Calculated properties

optB88-vdW//rev-vdW-DF2 gives the reaction Ru(cymene)(chd)* → Ru(chd)* + cymene* on Ru(0001) precovered with 3.8 NH per nm² (1.59 nm² cell, chd: 1,3-cyclohexadiene, cymene: p-cymene) (remark: the same calculation in rev-vdW-DF2 missed its lab check on clean surfaces' barriers; the clean surface's value is doubtful; DFT didn't follow the whole path; the saddle is mainly another motion than the bond's breaking; it binds differently on the clean surface) an energy of the transition state less that on the clean surface, both relative to the gas of 0.69 eV.
r²SCAN+rVV10//rev-vdW-DF2 gives the reaction SiH2I2* → SiH2I* + I* on Si-terminated tetragonal MoSi2(112) precovered with 3.6 (Cp) per nm² (1.65 nm² cell) (remark: the same calculation in rev-vdW-DF2 missed its lab check on clean surfaces' barriers; the layer rearranges into a higher form than its reference, and a lower one may exist; the search may have missed a lower arrangement of the layer; the clean surface's cell may differ in width) an energy of the transition state less that on the clean surface, both relative to the gas of 1.05 eV.
RPBE//rev-vdW-DF2 predicts that MoOCl3* + Zn* → MoOCl2* + ZnCl* over Mo(110) at an Zn precoverage of 14.3 per nm² (1.12 nm² cell) (remark: the clean surface's value is doubtful) has an energy of the transition state less that on the clean surface, both relative to the gas of 3.05 eV.
r²SCAN+rVV10//rev-vdW-DF2 gives Ni(CH2CHCH2)2* → Ni(CH2CHCH2)* + CH2CHCH2* over NiSi(111) terminated by Ni and Si, CH3 precoverage 5.2 nm⁻² (1.16 nm² cell) (remark: the same calculation in rev-vdW-DF2 missed its lab check on clean surfaces' barriers; the saddle has no imaginary mode on a rigid slab; the surface itself rearranges; the layer rearranges into a higher form than its reference, and a lower one may exist; getting through the layer probably has a higher barrier; the saddle is mainly another motion than the bond's breaking; it binds differently on the clean surface) an energy of the transition state less that on the clean surface, both relative to the gas of 2.59 eV.
rev-vdW-DF2 gives the reaction CH3CH2OH* → CH2CH2OH* + H* on Rh(111) precovered with 1.3 hfac per nm² (1.57 nm² cell, hfac: hexafluoroacetylacetonate) (remark: this method missed its lab check on clean surfaces' barriers; the clean surface's cell may differ in width) an energy of the transition state less that on the clean surface, both relative to the gas of -0.43 eV.
RPBE//rev-vdW-DF2 gives the elementary step SiH3N(CH3)2* → SiH2N(CH3)2* + H* on CoSi(100) (Co/Si termination) precovered with 1.9 cyclopentadienyl (Cp) per nm² (1.56 nm² cell) (remark: the clean surface's cell may differ in width) an energy of the transition state less that on the clean surface, both relative to the gas of 0.35 eV.
rev-vdW-DF2 gives the reaction H2O* + O* → 2 OH* on Si-terminated NbSi2(10-12) precovered with 13.7 O per nm² (1.53 nm² cell) (remark: this method missed its lab check on clean surfaces' barriers; the layer has a lower arrangement that the search missed; the surface itself rearranges; the layer rearranges into a higher form than its reference, and a lower one may exist; may include a further rebuilding of the surface; the barrier may be too low, as DFT didn't follow the whole path) an energy of the transition state less that on the clean surface, both relative to the gas of -0.52 eV.
r²SCAN+rVV10//rev-vdW-DF2 gives the surface reaction N2O* → NO* + N* over Ir(111) at a Me-amd coverage of 2.5 per nm² (1.61 nm² cell, Me-amd: N,N'-dimethylacetamidinate) (remark: the same calculation in rev-vdW-DF2 missed its lab check on clean surfaces' barriers; the barrier may be too high, as the path starts above the reactants' lowest state; the clean surface's cell may differ in width) an energy of the transition state less that on the clean surface, both relative to the gas of -0.21 eV.
rev-vdW-DF2 predicts that the decomposition of surface-bound SiH4 to surface-bound SiH3 and H on Si-terminated PtSi(011) (b < a < c) bearing an F precoverage of 5.7 per nm² (1.58 nm² cell) (remark: this method missed its lab check on clean surfaces' barriers; the layer has a lower arrangement that the search missed; the surface itself rearranges; counts from the reactant's rearranged layer; it binds differently on the clean surface) has an energy of the transition state less that on the clean surface, both relative to the gas of 0.07 eV.
optB88-vdW//rev-vdW-DF2 gives the reaction Al(dmap)(CH3)2* → Al(dmap)(CH3)* + CH3* on Al-terminated θ-CuAl2(001) precovered with 3.3 dmap per nm² (1.83 nm² cell, dmap: 1-dimethylamino-2-propoxide) (remark: the same calculation in rev-vdW-DF2 missed its lab check on clean surfaces' barriers; the surface itself rearranges; the layer rearranges into a higher form than its reference, and a lower one may exist; it binds differently on the clean surface; the clean surface's cell may differ in width) an energy of the transition state less that on the clean surface, both relative to the gas of 2.79 eV.
optB88-vdW//rev-vdW-DF2 predicts that Ni(iPr-amd)2* → Ni(CH3CH(CH2)NC(CH3)NCH(CH3)CH3)(iPr-amd)* + H* on Al/Ni-terminated NiAl(110) at a CH3 precoverage of 2.4 nm⁻² (1.64 nm² cell, iPr-amd: N,N'-diisopropylacetamidinate) (remark: the same calculation in rev-vdW-DF2 missed its lab check on clean surfaces' barriers; the clean surface was searched harder than the layer; DFT didn't follow the whole path; it binds differently on the clean surface) has an energy of the transition state less that on the clean surface, both relative to the gas of -0.34 eV.
optB88-vdW//rev-vdW-DF2 gives the dissociation of adsorbed Ti(CH3CH(CH3)O)4 into Ti(CH3CH(CH3)O)3* plus CH3CH(CH3)O* on C54-structured TiSi2(111), Si-terminated, preloaded with 4.4 I per square nanometre (1.82 nm² cell) (remark: the same calculation in rev-vdW-DF2 missed its lab check on clean surfaces' barriers; the surface itself rearranges; the layer rearranges into a higher form than its reference, and a lower one may exist; only an estimate, as no saddle converged; it binds differently on the clean surface) an energy of the transition state less that on the clean surface, both relative to the gas of 0.34 eV.